BeCu2SnTe4 in I-4
functional: HLE16
hole mass (harmonic mean over directions): 0.243 m_e

Cu2InBSe4 in Aem2
functional: DFT-PBEsol
remark: doubtful: it relaxed to a cell whose proportions differ from the given one's by over 8%
energy relative to the I-4 order: 28.87 meV/atom